CoPtF6 (space group R-3)
functional: r²SCAN+U
net magnetization: 0.35 T